Computed values

According to r2SCAN+rVV10//rev-vdW-DF2, CH3CH2OH on the methylcyclopentadienyl-modified Ru(0001) slab (initial MeCp surface density 1.9 per nm²) (periodic surface cell of 1.59 square nanometres) (remark: the same calculation in rev-vdW-DF2 missed its lab check on clean surfaces; the clean surface's cell may differ in width) has a change in adsorbate binding energy from the clean surface (positive = weakened, negative = strengthened) of 0.11 eV.